compound	case	method	remark	result
BPSG (Si28B6P4O75 model, Si:B:P = 14:3:2)	one HF molecule, bottleneck of one cell, d(center–nearest atom) = 2.22 Å in the unperturbed host, guest–host d_min = 2.35 Å for H···O	PBE0-D3(BJ) on r2SCAN+rVV10 geometries	not checked against measurements; the glass is a bond-switching model; for the intact gas, which may also react with the glass	barrier to permeation (highest point of the easiest path through the glass, relative to the free gas) 0.00 eV; barrier to diffusion (highest point of the easiest path through the glass, relative to the lowest site) 0.55 eV
pristine Mo(110)	reaction Mo(NtBu)2(NMe2)2 → Mo(NtBu)2(NMe2)* + NMe2* (Mo(NtBu)2(NMe2)2 = bis(tert-butylimido)bis(dimethylamido)molybdenum), supercell area 1.54 nm², p_gas = 10 Pa	transition-state theory on optB88-vdW//r2SCAN+rVV10	r2SCAN+rVV10 missed its lab check on sticking probabilities; with estimated vibrations	log10 of the rate constant of the reaction from the adsorbed state in s⁻¹ (250 °C) 7.2